Calculations on PdIrTi6 in I4/mmm with r²SCAN yield a field gradient Vzz (Pd) of -5.54 ×10²¹ V/m², a field gradient's asymmetry (Pd) of 0.00, a quadrupole coupling size (Pd) of 88.5 MHz and a highest NQR line (Pd) of 26.5 MHz. With r²SCAN, we obtain for Sc3Ni8Bi in P3m1 a field gradient Vzz (Bi) of -4.08 ×10²¹ V/m², a field gradient's asymmetry (Bi) of 0.00, a quadrupole coupling size (Bi) of 41.7 MHz and a highest NQR line (Bi) of 6.94 MHz. Calculations on Fe2AgF8 in C2/m with r²SCAN+U yield a field gradient Vzz (Ag) of 17.1 ×10²¹ V/m², a field gradient's asymmetry (Ag) of 0.46, a field gradient Vzz (Fe) of -3.20 ×10²¹ V/m² and a field gradient's asymmetry (Fe) of 0.32. Calculations on AcIn2CsI6 in R3 with r²SCAN+rVV10 yield a field gradient Vzz (Cs) of 3.90 ×10²¹ V/m², a field gradient's asymmetry (Cs) of 0.00, a quadrupole coupling size (Cs) of 0.324 MHz, a highest NQR line (Cs) of 0.069 MHz, a field gradient Vzz (Ac) of -3.10 ×10²¹ V/m² and a field gradient's asymmetry (Ac) of 0.00.